1. Ge-for-Si substitution with extra H near the interface of a-SiO2 capping a-InGaZnO4 (model 2), 2.5 Å into the a-SiO2 from interface 1: HSE06 hybrid DFT (remark: one site in one model; shallow levels aren't counted) equilibrium charge state over the entire bandgap of amorphous InGaZnO4 1 e
2. V_O defect in the interface region of a-Al2O3 on a-InGaZnO4, 2.4 Å into the a-InGaZnO4 from interface 1: r2SCAN meta-GGA (remark: one site in one model; shallow levels aren't counted; a nearby site is lower; a lower state of another sort isn't counted; a lower structure may be missing) equilibrium charge state over the entire bandgap of amorphous InGaZnO4 2 e
3. V_O defect in the interface region of a-HfO2 on a-InGaZnO4, distance to interface 2 = 0.9 Å, in a-InGaZnO4, nearest neighbors 2 × Ga, 1 × Hf: TASK (remark: one site in one model; shallow levels aren't counted; a nearby site is lower; a lower state of another sort isn't counted; a lower structure may be missing) equilibrium charge state over the entire bandgap of amorphous InGaZnO4 2 e